Computed values

compound, system, theory, O-O internuclear distance in the molecule [Å], maximum atomic displacement in the sheet [Å], total magnetic moment [μ_B]
one O2 molecule on free-standing monolayer h-BN with a triangular nine-atom hole (six B and three N) whose 9 rim atoms each carry one H, in its physisorption well, r2SCAN+rVV10, 1.223, 0.02, 2